{"formula": "SrLa2Sn2", "sg": "P4/mbm", "xc": "AM05", "mean atomic volume [Å^3/atom]": 33.5}
{"formula": "TaRhP", "sg": "Pnma", "xc": "PBEsol", "mean atomic volume [Å^3/atom]": 13.9}